We ran PET-MAD-S 1.6 (machine-learned potential) on the (0 0 1) facet of orthorhombic BaHfSe₃ [No. 63] (t_film = 5.2 Å) and found that its surface formation energy is 0.37 J/m2.
When a neutral manganese-on-titanium antisite (Mn_{Ti}) in tetragonal Ti₂NbMn₃ [No. 123] (24-atom host supercell) is calculated with DFT-PBEsol (remark: doubtful), the electronic DOS in a window of about ±0.4 eV centered on the Fermi energy is 0.828 states/eV per atom, the spin polarization around the Fermi energy is -24.04 %, the net μ_spin per cell is 2.583 Bohr magnetons and the max. atomic spin moment m_s is 1.131 Bohr magnetons.